First-principles data

bare monoclinic HfO₂(-111) substrate, ordered monolayer of the phosphonic acid C11H25O3P (R-PO(OH)2 → RPO3H* + H*, R = undecyl, H* on a surface anion), grafting density 4.58 molecules/nm², 2 per simulation cell by BEEF-vdW on rev-vdW-DF2 geometries (remark: not checked against measurements; a proton has passed between the heads, so the equation gives their average form) -> reaction energy per molecule (from the uncoated surface and the gas, negative if favourable) -2.53 eV
adsorbate-free Cu(100) surface, ordered monolayer of the alkyne C20H38 (R-C≡CH → RCC* + ½ H2, R = octadecyl), grafting density 5.26 molecules/nm², 2 per simulation cell by rev-vdW-DF2 (remark: not checked against measurements) -> reaction energy per molecule (from the uncoated surface and the gas, negative if favourable) -2.48 eV, reaction energy per area (from the uncoated surface and the gas, negative if favourable) -13.0 eV/nm², work function of the uncoated surface 4.83 eV
clean (101) facet of anatase-phase TiO₂, ordered monolayer of the thiol C11H24OS (R-SH → RS* + H*, R = 11-hydroxyundecyl, H* on a surface anion), grafting density 2.58 molecules/nm², 1 per simulation cell by r2SCAN+rVV10 on rev-vdW-DF2 geometries (remark: not checked against measurements; protons moved, so the layer isn't quite the equation's product) -> reaction energy per molecule (from the uncoated surface and the gas, negative if favourable) -1.83 eV
adsorbate-free W(110) surface, ordered monolayer of the alcohol C8H18O (R-OH → RO* + ½ H2, R = octyl), grafting density 4.72 molecules/nm², 1 per simulation cell by r2SCAN+rVV10 on rev-vdW-DF2 geometries (remark: not checked against measurements) -> reaction energy per molecule (from the uncoated surface and the gas, negative if favourable) -2.21 eV, work function of the uncoated surface 5.02 eV